Simulation summary

| formula | symmetry | method | interband part of Im ε(ω) at a photon energy of 3 eV | interband part of Im ε(ω) at a photon energy of 5 eV |
|---|---|---|---|---|
| Ca8CuGa2 | C2/m | r²SCAN | 5.4 | 3.3 |